Calculated properties

## Cu4PtRh(101) slab in P4/mmm, t_film = 10.5 Å
SCAN+rVV10 results
work function: 4.86 eV

## La2PdRh2(101) slab in P4/mbm, t_film = 6.9 Å
r2SCAN+SOC results
work function: 2.71 eV

## O6Ti2W, (10-10) film, about 13 Å thick, orientation given in the ordered crystal's axes, with niobium in place of the outermost titanium
DFT (PBEsol) results
work function: 3.36 eV

## GaRh3(100) slab in Pmmn, t_film = 8.7 Å
SOGGA results
work function: 4.89 eV